2H-WTe2, substitutional Sb on the Te site (Sb_Te), 1 in 16
functional: DFT (LDA)
remark: doubtful: it includes the strain energy of another functional's geometry
substitution energy: 1.12 eV

NbCu in P63/mmc, Ta substituting for Nb, 1 in 16
functional: DFT-PBE
remark: doubtful: it includes the strain energy of another functional's geometry
substitution energy: 0.02 eV

HfNbCN in P-6m2, B substituting for C, 1 in 8
functional: SevenNet-l3i5 (machine-learned potential)
substitution energy: 0.19 eV

MoN in P63/mmc, Mn substituting for Mo (site 1 of 2), 1 in 16
functional: MACE-MPA-0 (machine-learned potential)
substitution energy: 0.11 eV

CaMgF4 in I41md, substitutional Au on the Ca site (Au_Ca), 1 in 4
functional: SCAN
remark: doubtful: it includes the strain energy of another functional's geometry
substitution energy: 9.98 eV

HfTiSi4 in F222, substitutional Mg on the Ti site (Mg_Ti), 1 in 6
functional: PET-OMat-S (machine-learned potential)
substitution energy: 2.45 eV

MnFeNi6 in Fm-3m, substitutional Ti on the Mn site (Ti_Mn), 1 in 4
functional: DFT-PBEsol
substitution energy: -1.22 eV

HfZrTaSe6, substitutional I on the Se site (I_Se) (next to 2 Ta and 1 Zr) in a sheet, 1 in 18
functional: DFT-r2SCAN
remark: doubtful: it includes the strain energy of another functional's geometry
substitution energy: 0.19 eV